Simulation summary

Q: What does GGA-PBEsol give for polar orthorhombic (Pca21) HfO2 with Se on 1.56% of the anion sites (stress-free, Hf32O63Se cell)?
A: The mean strain-clamped static permittivity, electronic plus ionic is 23.1, the static dielectric constant along the long a axis at fixed strain is 20.7, the strain-clamped static dielectric constant εbb is 25.5 and the εc at fixed strain (static, polar axis) is 23.0.

Q: What does r2SCAN+rVV10 give for t-phase ZrO2 (P42/nmc) with 18.8% Tb (cation-site basis) and 4.69% compensating O vacancies (O-site basis) (stress-free, one quasi-random Zr26Tb6O61 cell) (remark: this method missed its lab check; the tetragonal cell is distorted, and is tetragonal only on average; nearer to cubic than to tetragonal)?
A: The mean strain-clamped static permittivity, electronic plus ionic is 34.0, the lowest principal static dielectric constant at constant strain is 31.0, the intermediate principal component of the static permittivity tensor (clamped) is 35.2 and the highest principal static k value at fixed strain is 35.8.

Q: What does GGA-PBEsol give for tetragonal (P42/nmc) Hf0.5Zr0.5O2 with Sc on 6.25% of the cation sites and P on 6.25% of the cation sites (stress-free, one quasi-random Hf14Zr14Sc2P2O64 cell) (remark: the same calculation in r2SCAN+rVV10 missed its lab check; the tetragonal cell is distorted, and is tetragonal only on average; the cell is held, and may deform if free; linear only in small fields)?
A: The mean strain-clamped static permittivity, electronic plus ionic is 32.3, the lowest principal static dielectric constant at constant strain is 23.2, the intermediate principal component of the static permittivity tensor (clamped) is 33.6 and the highest principal static k value at fixed strain is 40.1.

Q: What does LDA give for Si-Ce co-doped m-Hf0.5Zr0.5O2 (P21/c), 6.25 cat% Si and 6.25 cat% Ce (stress-free, one quasi-random Hf14Zr14Si2Ce2O64 cell)?
A: The mean strain-clamped static permittivity, electronic plus ionic is 18.9, the lowest principal static dielectric constant at constant strain is 16.7, the intermediate principal component of the static permittivity tensor (clamped) is 18.8 and the highest principal static k value at fixed strain is 21.2.

Q: What does HSE give for monoclinic P21/c ZrO2 with 3.12% Mg substitution on the cation sublattice and, on the O sublattice, 1.56% charge-compensating plus 1.56% uncompensated vacancies (stress-free, one quasi-random Zr31MgO62 cell) (remark: not checked against measurements)?
A: The mean strain-clamped static permittivity, electronic plus ionic is 18.9, the average ion-clamped dielectric constant ε∞ is 4.59, the lowest principal static dielectric constant at constant strain is 16.2, the intermediate principal component of the static permittivity tensor (clamped) is 19.5 and the highest principal static k value at fixed strain is 20.8.

Task: estimate the LDA result for SrTiO3 (perovskite, 8 f.u. cell, 2 Ba in place of Sr, 2 Hf in place of Ti) (one quasi-random cell, stress-free, space group Cc, pseudocubic axes a ≤ b ≤ c, single domain at 0 K and fixed strain) (remark: the same calculation in r2SCAN+rVV10 missed its lab check; the cell is polar, so this may be a frozen ferroelectric's response; omits the quantum motion that keeps real SrTiO3 non-polar).
Answer: orientationally averaged static dielectric constant 90.8, static relative permittivity along the a axis 108, static permittivity εb 108 and zero-frequency relative permittivity for E ∥ c 56.1

Q: What does r2SCAN+rVV10 give for charge-compensated Al/Gd co-doped polar orthorhombic HfO2 (Pca2_1) with Al on 6.25% and Gd on 6.25% of cation sites and vacancies on 3.12% of O sites (stress-free, one quasi-random Hf28Al2Gd2O62 cell) (remark: the polar phase is strongly distorted)?
A: The mean strain-clamped static permittivity, electronic plus ionic is 28.2, the static dielectric constant along the long a axis at fixed strain is 19.3, the strain-clamped static dielectric constant εbb is 29.6 and the εc at fixed strain (static, polar axis) is 35.6.

Q: What does r2SCAN+rVV10 with PBEsol's Born charges and ε∞ give for an anatase cell of 16 TiO2 units with lutetium replacing 1 of the titanium atoms and 1 H in the interstices (lowest arrangement found, stress-free, space group Pm, the ideal anatase cell's axes a ≤ b, single domain at 0 K and fixed strain) (remark: this method missed its lab check)?
A: The orientationally averaged static dielectric constant is 48.1, the static relative permittivity along the a axis is 63.6, the static permittivity εb is 54.3 and the zero-frequency relative permittivity for E ∥ c is 26.2.

Task: estimate the GGA-PBEsol result for Ba,Mo-codoped polar orthorhombic HfO2 (Pca2₁) with 3.12% Ba and 3.12% Mo on the cation sites (stress-free, one quasi-random Hf30BaMoO64 cell).
Answer: mean strain-clamped static permittivity, electronic plus ionic 25.1, static dielectric constant along the long a axis at fixed strain 22.2, strain-clamped static dielectric constant εbb 27.8 and εc at fixed strain (static, polar axis) 25.3

Q: What does r²SCAN give for t-phase ZrO2 (P42/nmc) doped with 3.12% Y (cation-site basis) and 1.56% H (anion-site basis) (stress-free, one quasi-random Zr31YO63H cell) (remark: the same calculation in r2SCAN+rVV10 missed its lab check)?
A: The mean strain-clamped static permittivity, electronic plus ionic is 55.6, the lowest principal static dielectric constant at constant strain is 18.4, the intermediate principal component of the static permittivity tensor (clamped) is 73.6 and the highest principal static k value at fixed strain is 74.7.

Q: What does r²SCAN give for polar orthorhombic (Pca21) HfO2 with Tm on 6.25% of the cation sites and compensating vacancies on 1.56% of the O sites (stress-free, one quasi-random Hf30Tm2O63 cell)?
A: The mean strain-clamped static permittivity, electronic plus ionic is 21.5, the static dielectric constant along the long a axis at fixed strain is 19.0, the strain-clamped static dielectric constant εbb is 23.0 and the εc at fixed strain (static, polar axis) is 22.5.

Task: estimate the HSE result for Sr,Mo-codoped polar orthorhombic HfO2 (Pca2₁) with 6.25% Sr and 6.25% Mo on the cation sites (stress-free, one quasi-random Hf28Sr2Mo2O64 cell).
Answer: mean strain-clamped static permittivity, electronic plus ionic 26.5, static dielectric constant along the long a axis at fixed strain 20.3, strain-clamped static dielectric constant εbb 28.1 and εc at fixed strain (static, polar axis) 31.2

Q: What does r2SCAN+rVV10 give for aluminum and phosphorus co-doped tetragonal-phase HfO2 (P42/nmc), at 3.12% and 3.12% of cation sites, respectively (stress-free, one quasi-random Hf30AlPO64 cell) (remark: this method missed its lab check; the tetragonal cell is distorted, and is tetragonal only on average)?
A: The mean strain-clamped static permittivity, electronic plus ionic is 37.3, the lowest principal static dielectric constant at constant strain is 20.6, the intermediate principal component of the static permittivity tensor (clamped) is 40.7 and the highest principal static k value at fixed strain is 50.8.

Task: estimate the GGA-PBEsol result for rock-salt SrO with 4 Ba for Sr in 16 formula units (one quasi-random cell, stress-free, space group P1, pseudocubic axes a ≤ b ≤ c, single domain at 0 K and fixed strain) (remark: the same calculation in r2SCAN+rVV10 missed its lab check).
Answer: orientationally averaged static dielectric constant 30.9, static relative permittivity along the a axis 32.9, static permittivity εb 30.1 and zero-frequency relative permittivity for E ∥ c 29.7

Task: estimate the r²SCAN result for t-phase ZrO2 (P42/nmc) with 12.5% Gd (cation-site basis) and 3.12% compensating O vacancies (O-site basis) (clamped to the polar phase's (001) plane at +2% biaxial strain, in its own lowest orientation, one quasi-random Zr28Gd4O62 cell) (remark: the same calculation in r2SCAN+rVV10 missed its lab check; the tetragonal cell is distorted, and is tetragonal only on average).
Answer: mean strain-clamped static permittivity, electronic plus ionic 20.9, out-of-plane static dielectric constant (constant strain, c axis in plane) 22.5, lowest principal static dielectric constant at constant strain 17.2, intermediate principal component of the static permittivity tensor (clamped) 22.5 and highest principal static k value at fixed strain 22.9

Q: What does r2SCAN+rVV10 with PBEsol's Born charges and ε∞ give for the 8-formula-unit perovskite SrZrO3 cell containing 2 Ta in place of Zr and 1 vacant Sr site (lowest arrangement found, stress-free, space group P1, pseudocubic axes a ≤ b ≤ c, single domain at 0 K and fixed strain) (remark: this method missed its lab check; the cell is polar, so this may be a frozen ferroelectric's response)?
A: The orientationally averaged static dielectric constant is 41.6, the static relative permittivity along the a axis is 42.1, the static permittivity εb is 42.6 and the zero-frequency relative permittivity for E ∥ c is 40.3.